Calculated properties

Compound & Symmetry & Case & Theory & Remark & Result & experiment \\
\hline
spinel Sn3N4 & Fd-3m & - & HSE06 & - & calculated E_gap 1.64 eV & band gap 1.55 eV (γ, spinel) \\
rhombohedral MgCdPo2 & R3m, no. 160 & (11-20) slab & r2SCAN & on (11−20), C next to Cd, H to Cd and Po & DFT-r2SCAN reaction barrier for CH4 dissociation from the adsorbed molecular precursor 2.46 eV; dissociative adsorption barrier of gas-phase CH4 (r2SCAN) 2.354 eV; energy of the CH4 dissociation transition state with the r2SCAN functional 2.35 eV & - \\
Ac3Cu & Pnma & - & r2SCAN & - & cell volume per atom 37.5 A^3/atom & - \\
tetragonal CuInSiS4 & I-4, no. 82 & - & r2SCANh & - & formation energy per atom -0.73 eV atom⁻¹ & - \\
full-Heusler Co2TiGe & - & - & r2SCAN & - & elastic shear modulus 99 GPa; tensile modulus 256 GPa & - \\
willemite (Zn2SiO4) & - & In_Si & r2SCAN, against HSE06's band edges & - & acceptor ionization energy ΔE_A from the valence band edge 1.95 eV; defect luminescence band maximum 1.93 eV; classical carrier capture barrier ΔE_b 0.97 eV & - \\
monoclinic Zr8C2O & C2/m, no. 12 & (001) slab & r2SCAN & - & fluorine adsorption energy calculated with the r²SCAN functional -3.653 eV & - \\
MgCrTi(PO4)3 & R3c & - & r2SCAN+U & - & compression modulus 142 GPa & - \\
AgIn24As7Se48 & P1 & - & r2SCAN+rVV10 & - & formation energy per atom -0.49 eV atom⁻¹ & - \\
orthorhombic SrSn2O3 & Pcca, no. 54 & (010) slab & the study of adsorption in HSE06 (starting from r2SCAN+rVV10's structures) & - & energy of hydrogen adsorption with the Heyd–Scuseria–Ernzerhof (HSE06) functional 0.93 eV & - \\
monoclinic Hf3NiGe3 & C2/m, no. 12 & - & PBEsol & - & compression modulus 156 GPa & - \\
SbAsSe3 & P21/c & - & r2SCAN & - & elastic shear modulus 9 GPa; tensile modulus 22 GPa & - \\
hexagonal Hf3Zr2Ge3 & P63/mcm, no. 193 & (11-22) slab, slab: large & r2SCAN & - & fluorine adsorption energy calculated with the r²SCAN functional -3.381 eV & - \\
triclinic Bi24RhSb7S48 & P1, no. 1 & (010) slab & r2SCAN+rVV10 & - & surface energy σ 0.36 J/m^2 & - \\
Ti8N5 & P-4m2 & - & PBEsol & - & formation energy per atom -1.58 eV atom⁻¹ & - \\
orthorhombic TiTa2Mo & Immm, no. 71 & - & r2SCAN & - & calculated density 12.28 g/cm3; energy relative to competing phases 51 meV atom⁻¹; energy of cohesion 6.59 eV atom⁻¹; N(E_F) 1.01 per eV per atom & - \\